DFT results

trigonal AuSbTe3 in P-3m1, #164 by r2SCAN+rVV10 => calculated band gap 0.00 eV
monoclinic Cs2ErInBr6 in C2/c, #15 by HSE06 (remark: 4f levels left out) => calculated band gap 4.17 eV
rhombohedral Cd4ZnS5 in R3m, #160 by HSE06 => calculated band gap 2.20 eV
orthorhombic Zr2GeN4 in Pnma, #62 by r2SCAN => calculated band gap 2.11 eV
VSb3S6 in Cmcm by r2SCAN+rVV10 => calculated band gap 0.39 eV
tetragonal MgCdO2 in I41/amd, #141 by HSE06 => calculated band gap 2.04 eV
ZrWMoO7 in C2/m by r2SCAN+rVV10 => calculated band gap 0.38 eV
hexagonal MnSc2AlO6 in P-6m2, #187 by r2SCAN => calculated band gap 0.84 eV